formula  symmetry  functional  mean distance from the Bi site to its first shell of neighbours [Å]
monoclinic Bi6Ag2AuPd  #3  DFT (r2SCAN)  3.197
monoclinic Bi2AsSe2  #12  r²SCAN+D3(BJ)  2.863